Computed values

Crystal; Space group; System; Method; Remark; Result
hcp Re; P63/mmc; -; DFT-PBEsol; doubtful; DOS within ~0.2 eV of E_F 0.846 states/eV per atom
AlZn2Cu3; P4/mmm; -; DFT-PBE; -; DOS within ~0.2 eV of E_F 0.236 states/eV per atom
Al2Ta3Nb3; R32; -; DFT (LDA); -; DOS within ~0.2 eV of E_F 1.410 states/eV per atom
B2 RuTi; -; -; DFT-PBE; -; "DOS within ~0.2 eV of E_F 0.266 states/eV per atom; mean Fermi velocity ⟨v_F⟩ 6.598 10⁵ m/s"
In4CuAg; I422; -; DFT-PBE; -; DOS within ~0.2 eV of E_F 0.415 states/eV per atom
InNaO; P4/mmm; +2% biaxial strain in the (001) plane, other dimensions held; DFT-PBE; -; "DOS within ~0.2 eV of E_F 0.217 states/eV per atom; mean Fermi velocity ⟨v_F⟩ 5.681 10⁵ m/s"
PdNbSi2; Pmma; -; DFT-PBEsol; -; DOS within ~0.2 eV of E_F 0.430 states/eV per atom
TaMoS2Te2; P-6m2; -; PBE+rVV10L; -; DOS within ~0.2 eV of E_F 0.587 states/eV per atom